compound	space group	theory	result
double perovskite ReLa2LiO6	-	DFT-r2SCAN	effective electron mass at 3° to the ab-plane normal 7.7 m_e; effective mass of electrons along the crystallographic b axis 11 m_e; electron effective mass along a direction 3° from [100] 15 m_e
Mn5La4Si4O22	C2/m	r2SCAN+U	effective mass of electrons along the crystallographic b axis 4.0 m_e
CsFeS2	Immm	r2SCAN+rVV10	me*[100] 2.6 m_e; effective mass of electrons along the crystallographic b axis 14 m_e; effective electron mass in the c direction 24 m_e
LaBi3O4Br4	Amm2	r2SCAN+rVV10	effective mass of electrons along the crystallographic b axis 0.28 m_e; me*[100] 0.28 m_e; effective electron mass in the c direction 0.52 m_e
AgCd2WO6	C2/m	DFT-r2SCAN	effective mass of electrons along the crystallographic b axis 2.7 m_e; me* at 3° from c 3.1 m_e; conduction-band effective mass 3° off the bc-plane normal 14 m_e
Sc2YLi3Te6	C2/m	r2SCAN+rVV10	effective mass of electrons along the crystallographic b axis 0.46 m_e; electron effective mass along a direction 4° from [100] 0.48 m_e; effective electron mass at 4° to the ab-plane normal 0.70 m_e
HfHg3O2F6	R-3m	r2SCAN+rVV10	effective mass of conduction electrons within the a–b plane 0.30 m_e; effective electron mass in the c direction 0.67 m_e
RbCsSiTeSe2	C2/m	r2SCAN+rVV10	effective mass mn* for electrons 21° away from [101] 0.73 m_e; effective mass of electrons along the crystallographic b axis 0.91 m_e; effective electron mass m*e (∥ [10−1]) 2.1 m_e
Cs3Rb3Zn2O5	Cm	DFT-r2SCAN	effective mass mn* for electrons 10° away from [101] 0.39 m_e; effective mass of electrons along the crystallographic b axis 0.40 m_e; effective mass mn* for electrons 8° away from [10−1] 0.50 m_e
CoCuRb2Br6	P-1	r2SCAN+U+rVV10	electron effective mass along a direction 5° from [100] 1.1 m_e; conduction-band effective mass at 5° to the b direction 1.4 m_e; effective electron mass along c* 13 m_e
V3SCl7	Cm	r2SCAN+U+rVV10	effective mass mn* for electrons 17° away from [101] 9.2 m_e; effective mass of electrons along the crystallographic b axis 38 m_e
Ag4SiP8	I41/a	DFT-r2SCAN	effective mass of conduction electrons within the a–b plane 0.36 m_e; effective electron mass in the c direction 0.40 m_e
rhombohedral EuOF	-	DFT-r2SCAN	effective mass of conduction electrons within the a–b plane 7.8 m_e
Fe2MnCl8	C2/m	r2SCAN+U+rVV10	effective electron mass in the c direction 5.6 m_e
K3Sn(HF2)F6	C2/c	DFT-r2SCAN	effective electron mass at 3° to the ab-plane normal 0.77 m_e; electron effective mass along a direction 3° from [100] 0.82 m_e; effective mass of electrons along the crystallographic b axis 0.87 m_e
C16H15F3N2S	P-1	r2SCAN+rVV10	conduction-band effective mass 31° off the bc-plane normal 11 m_e; effective mass mn* for electrons 25° away from [1−1−1] 12 m_e; effective mass mn* for electrons 9° away from [1−11] 20 m_e
Gd2SiCl2	P-3m1	r2SCAN+rVV10	effective mass of conduction electrons within the a–b plane 0.25 m_e; effective electron mass in the c direction 1.1 m_e
Rb4ZnSb2	R-3m	r2SCAN+rVV10	effective mass of conduction electrons within the a–b plane 0.28 m_e; effective electron mass in the c direction 0.24 m_e
GaI2Cl	P-1	r2SCAN+rVV10	effective mass mn* for electrons 6° away from [011] 0.62 m_e; effective mass mn* for electrons 18° away from [01−1] 1.6 m_e; conduction-band effective mass 18° off the bc-plane normal 2.9 m_e
Be3MgRbF9	P-6c2	DFT-r2SCAN	effective mass of conduction electrons within the a–b plane 0.64 m_e; effective electron mass in the c direction 0.58 m_e
PuLiOSe	P4/nmm	DFT-r2SCAN	effective mass of conduction electrons within the a–b plane 2.6 m_e
PbBrF	P4/nmm	DFT-r2SCAN	effective mass of conduction electrons within the a–b plane 0.46 m_e; effective electron mass in the c direction 0.36 m_e
C10H11ClO2	P-1	r2SCAN+rVV10	effective mass mn* for electrons 15° away from [101] 1.8 m_e; effective mass mn* for electrons 6° away from [10−1] 2.4 m_e; electron effective mass m* along a direction tilted 2° from the reciprocal axis b* 24 m_e
BiSe2	C2/m	r2SCAN+rVV10	electron effective mass along a direction 2° from [100] 0.11 m_e; effective mass of electrons along the crystallographic b axis 0.28 m_e; effective electron mass at 2° to the ab-plane normal 0.37 m_e